DFT results

CaNiGa2 (Cmcm), (110) surface, 3.7 Å film | vdW-DF | work function φ: 2.91 eV
W3MoCr2 (P4/mmm), (110) surface, 4.3 Å film | DFT (PBEsol) | work function φ: 4.66 eV
Mg3Rh2Cu(101) slab (P4/mmm), 11.9 Å film | DFT (PBEsol) | work function φ: 3.64 eV
Hf4Fe (I4/m), (100) surface, 7.7 Å film | HISS | work function φ: 3.46 eV
Mg2TiAu3(110) slab (P4/mmm), 8.9 Å film | MS-PBEl | work function φ: 3.97 eV
Hf4CuZn3(110) slab (P4/mmm), 6.8 Å film | BEEF-vdW | work function φ: 4.37 eV
GdSI, Cl substituting for S in a sheet, 1 in 12 | r2SCAN meta-GGA (remark: doubtful) | work function φ: 3.91 eV
Pd8AgZn2, (010) film, about 10 Å thick (on the ordered crystal's own axes) | HSE06 hybrid DFT | work function φ: 4.86 eV
Y2Mo2Ge2C, film with its surfaces parallel to the (100) planes, about 9 Å thick (on the ordered crystal's own axes) | r2SCAN meta-GGA | work function φ: 3.43 eV
L12 TiIr3(111) slab, 6.6 Å film | r2SCAN meta-GGA | work function φ: 5.11 eV
Pd7AlGe2(100) slab (I4/mmm), 4.0 Å film | HSE06 hybrid DFT | work function φ: 4.57 eV
RuPtNiAl3(110) slab (P4mm), 6.4 Å film | r2SCAN meta-GGA | work function φ: 4.86 eV
Ru2CuAl3 (Cmmm), (010) surface, 18.7 Å film | r2SCAN meta-GGA | work function φ: 4.81 eV
La3Cu2Zn7 (C2/m), (100) surface, 4.4 Å film | HSE12s | work function φ: 3.14 eV
AuRhO2(10-10) slab (P63/mmc), 8.0 Å film | DFT (PBEsol) (remark: doubtful) | work function φ: 4.93 eV
MgNiSi(100) slab (P4/nmm), 7.7 Å film | DFT (PBEsol) | work function φ: 4.41 eV
SrIrNiZn(11-20) slab (R3m), 4.2 Å film | HSEsol | work function φ: 3.91 eV
W6Ag, (110) film, about 8 Å thick ({521} on the underlying cubic axes), with Ta for the outermost W | DFT (PBEsol) | work function φ: 3.83 eV
YRh2Zn4(100) slab (P42/mnm), 14.7 Å film | SOGGA | work function φ: 4.13 eV
SrPdCuGe2(100) slab (I-4m2), 8.6 Å film | DFT-LDA | work function φ: 4.12 eV
YNi4GaAl2(11-20) slab (R-3m), 6.0 Å film | DFT-LDA | work function φ: 4.57 eV
TiRuP(10-10) slab (P-62m), 16.1 Å film | r2SCAN meta-GGA | work function φ: 3.88 eV
Co3Ni (I4/mmm), (100) surface, 7.0 Å film | DFT (PBEsol) | work function φ: 4.83 eV
Hf2TaC2N(11-20) slab (P3m1), 4.8 Å film | HSE06 hybrid DFT | work function φ: 3.62 eV
KAu3Sn3(010) slab (Pmmn), 11.5 Å film | TM | work function φ: 4.02 eV
FeCo4Ni3(11-20) slab (R3m), 4.9 Å film | GAM | work function φ: 4.16 eV
SrPtIn(001) slab (P213), 14.0 Å film | HISS | work function φ: 3.60 eV
La2Ir2Ni(100) slab (Immm), 8.5 Å film | DFT (PBEsol) | work function φ: 2.88 eV
Y2IrGe(010) slab (P21/m), 8.2 Å film | DFT (PBEsol) | work function φ: 3.62 eV
Ca3Rh(010) slab (Pnma), 9.3 Å film | DFT-LDA | work function φ: 1.66 eV
Y3AlN(110) slab (Cmcm), 6.8 Å film | r2SCAN meta-GGA | work function φ: 2.53 eV
V5Pd7(110) slab (C2/m), 10.3 Å film | DFT (PBEsol) | work function φ: 4.70 eV